DFT results

| Formula | Symmetry | System | Functional | Remark | Result |
|---|---|---|---|---|---|
| Hf2 Se8 Si1 Zr1 | P$\bar{4}$2m, no. 111 | - | mBJ | - | computed E$_{g}$ 0.80 eV |
| carbon dioxide | Pnma, no. 62 | P = 2 GPa | HSE06+D3 | - | dilatation ΔV/V -15.45 % |
| Au2 Y1 Zn5 | Immm, no. 71 | biaxially strained by -1.5% in the (001) plane | DFT-PBEsol | - | cell volume per atom 17.0 Å3/atom |
| RuGaCl6 | R-3 | - | r2SCAN+D3(BJ) | - | formation energy per atom -0.98 eV atom⁻¹ |
| La1 Pt1 Sn1 | F$\bar{4}$3m, no. 216 | - | DFT-PBEsol | - | incompressibility 88 GPa |
| YNiAu4 | F-43m | - | r2SCAN-L | - | formation energy per atom -0.19 eV atom⁻¹ |
| C5 Ti2 W1 Zr2 | R3m, no. 160 | 12% unlike-species pairs, R3m ordering | r2SCAN+SOC | doubtful: it includes the strain energy of another functional's geometry | energy measured from that of the R$\bar{3}$m ordering with an unlike-pair fraction of 0% 2.637 meV atom⁻¹ |
| Ge1 Sn1 Te3 | P$\bar{3}$1m, no. 162 | biaxially strained by -2% in the (0001) plane | optB88-vdW | - | computed E$_{g}$ 0.00 eV |
| C$_{18}$H$_{12}$CuS$_{12}$ | P$\bar{1}$, no. 2 | biaxially strained by -0.75% in the (010) plane | r2SCAN+D3(BJ) | - | lattice parameter a 6.316 Å; length of lattice vector b 7.291 Å; cell length c 11.94 Å; mass per unit volume 2.118 g/cm³; mean NN distance 1.372 Å; shortest S–X distance (X in the first shell) 1.707 Å |
| hexagonal zirconium monoxide | - | biaxially strained by +0.5% in the (0001) plane | DFT-r2SCAN | - | density of states N(E) averaged over approximately E$_{F}$ ± 0.2 eV 0.033 states/eV per atom; strain energy E$_{s}$ 0.668 meV atom⁻¹; half-trace of the in-plane stress tensor (compression negative) 1.881 GPa |
| In4 Lu1 | P2$_{1}$/m, no. 11 | - | DFT-r2SCAN | - | density of states N(E) averaged over approximately E$_{F}$ ± 0.2 eV 0.414 states/eV per atom |
| Ag1 Cs4 Li3 Te8 Ti2 | C2, no. 5 | - | DFT-HSE06 | - | computed E$_{g}$ 2.08 eV |
| B2 O1 Ti3 | C2/c, no. 15 | - | DFT-PBEsol | - | formation energy per atom -1.31 eV atom⁻¹ |
| C$_{6}$H$_{12}$Se$_{2}$ | P$\bar{1}$, no. 2 | - | DFT (LDA) | - | computed minimum direct energy gap 1.842 eV |
| Ga3 Mg1 Ni4 | R$\bar{3}$m, no. 166 | P = 8 GPa | DFT-r2SCAN | - | dilatation ΔV/V -4.640 % |
| Rh2RuAl4 | R3m | -1% biaxial strain in the (0001) plane | DFT-r2SCAN | doubtful: the average over energy may be far from the value at the Fermi level itself, and can even change the other way | density of states N(E) averaged over approximately E$_{F}$ ± 0.2 eV 0.556 states/eV per atom |